First-principles data

Cu2Ge2U (I4/mmm, tetragonal), (1 0 0) surface plane, d_slab = 4.0 Å by HSE12 => electronic DOS in a window of about ±0.2 eV centered on the Fermi energy 0.276 states/eV per atom, degree of spin polarisation around EF 1.07 %, maximum site-projected spin moment 2.682 μ_B
Mn2Zn5 (C2/c, monoclinic), (1 0 0) surface plane, d_slab = 11.7 Å by r2SCAN meta-GGA (remark: not the ground state) => electronic DOS in a window of about ±0.2 eV centered on the Fermi energy 0.449 states/eV per atom, degree of spin polarisation around EF -42.24 %, maximum site-projected spin moment 3.922 μ_B